Calculated properties

When an O–Mo defect pair (O_i–Mo_In) in bixbyite indium sesquioxide (No. 206) (lowest-energy configuration for each charge state) is calculated with DD-r2SCAN (remark: not checked against measurements), the transition level above valence band (+3/+1) is 1.51 eV, the pressure coefficient of the transition level's height above the valence band (+3/+1) is -15 meV/GPa and the pressure coefficient of the transition level's depth below the conduction band (+3/+1) is 50 meV/GPa.
We ran rev-vdW-DF2 on solid Ga(C7H14NOS)3 (C7H14NOS has SMILES CC(C)N(C(=O)[S-])C(C)C) (molecular solid, space group: P-1, formula units per primitive cell: 2, packing: hypothetical, from the In analog) (remark: this method missed its lab check on differences between like compounds; melting and decomposition are ignored; this method overstates metal-organics' vapor pressures, on average over tenfold; the molecule's bonding changes as it leaves the crystal; this functional's sublimation energies depend on the pseudopotentials) and found that its log10 of the vapor pressure in Pa (25 °C) is -10.4, its log10 of the vapor pressure in Pa (175 °C) is -0.1, its log10 of the vapor pressure in Pa (225 °C) is 2.0, its log10 of the vapor pressure in Pa (275 °C) is 3.6 and its sublimation temperature at a vapor pressure of 1 Torr is 503 K.
When oxygen interstitial near the heterointerface of an amorphous HfO2 film on amorphous InGaZn4O7 (0.1 Å into the amorphous HfO2 from interface 2, bonded to 1 O in charge +2 and to 2 Hf + 1 In in charge -2, EF at the VBM of amorphous InGaZn4O7, vs. O2 molecules) is calculated with DFT (r2SCAN) (remark: one site in one model; not checked against measurements), the formation energy (charge +1) is -0.23 eV and the formation energy (charge 0) is 0.63 eV.
When an O atom (neighbours Zn at 1.94 Å (which has 3 O), Zn at 2.01 Å (4 O), Zn at 2.02 Å (4 O), Zn at 2.15 Å (4 O); 1.52 Å from the defect) at an O vacancy (charge +2; the missing O was bonded to 4 Zn; nearest metals Zn at 1.8 Å, Zn at 1.9 Å, Zn at 2.0 Å, Zn at 2.1 Å and Zn at 3.0 Å) in In-Zn-O in the amorphous phase (In:Zn at. ratio 1:3) is calculated with r2SCAN with a full core hole (remark: such values missed their lab check; a learned potential made the glass), the shift of the onset of the O K-edge absorption (relative to the same atom without the defect) is -0.14 eV and the shift of the centroid of the O K-edge absorption (relative to the same atom without the defect) is -0.31 eV.
When the band of the symmetric N-C stretch of CH3 bonded to N (mixed with the rock of CH3 bonded to N; the higher in wavenumber of 2 such; one mode per cell) at the reacting site after the step SiMe2(NMe2)2 → SiMe2(NMe2)* + NMe2* on bare α-Al2O3(0001) (1.4 nm² cell) is calculated with r2SCAN+rVV10 (remark: other bonds also changed, which the equation doesn't show; the product may have lower forms), the mean length of the stretching bonds is 1.443 Å, the Cartesian force constant between the bond's two atoms (along the bond) is 21.2 eV/Å² and the share of the named motion in the band is 68 %.
When a Ga atom (bonded to 4 O; 3.36 Å from the defect) at interstitial H (charge -1; as H on metal; nearest metals Zn at 1.6 Å, Zn at 1.8 Å, Zn at 2.6 Å, Ga at 2.9 Å and Ga at 3.4 Å) in amorphous mixed oxide of indium, gallium and zinc in the atomic proportions 1:3:6 is calculated with LAK on r2SCAN geometries (remark: such values missed their lab check; a learned potential made the glass; usually not the lowest form at this charge; includes a lasting rearrangement of the glass), the quadrupole coupling C_Q of ⁷¹Ga is -10.6 MHz.
We ran HSE06 ΔSCF on r2SCAN+rVV10 geometries on a Sn atom (in C6H18N3Sn; bonded to 3 N, and to O of the surface) of the adsorbed product of the step O-H* + Sn(NMe2)4 → O-Sn(NMe2)3* + HNMe2 on amorphous SiO2 with 4.1 OH per nm² (coverage 0.69 per nm²) (remark: its lab check passed, but had no case like this; one small patch, and a learned potential made the glass; the surface is metastable, as it has a lower form; its calibration, in a metal, may not carry over; the product may have lower forms) and found that its core-level Sn 3d5/2 binding energy (from the vacuum level of the adsorbate-free surface, calibrated to one measured line) is 492.75 eV.
When Se-substituted 4H-SiC (P63mc, 6.25% of Si atoms replaced, dopant density 3.0×10²¹ cm⁻³) (ordered array of neutral impurities on quasi-cubic (k) sites, 4 nearest-neighbor C, pure host's r2SCAN lattice, local symmetry C1h, spin-orbit coupling neglected) is calculated with HSE06 on r2SCAN geometries (remark: not checked against measurements; another form is close in energy, and other methods may prefer it), the calculated gap between the doped cell's filled and empty bands (at the sampled k-points) is 0.521 eV.